Calculated properties

r2SCAN+rVV10 run on α-cristobalite SiO₂(101) with a single-silanol density of 4.9 nm⁻², gain peak (mostly the symmetric C-H stretch of CH3 bonded to N) in the infrared difference spectrum (after less before, reacting groups only, field normal to the surface, 20 cm-1 line width) of the step O-H* + HfCp(NMe2)3 → O-Hf(NMe2)3* + CpH, 1.6 nm² cell (remark: not checked against measurements; the product may have lower forms) finished: increase in IIR per cell, reported as one line of the same peak amplitude = 69 km/mol